A15 Nb3In, W_In center, 1 in 8 | r2SCAN meta-GGA | density of states within about 0.4 eV of the Fermi level 1.106 states/eV per atom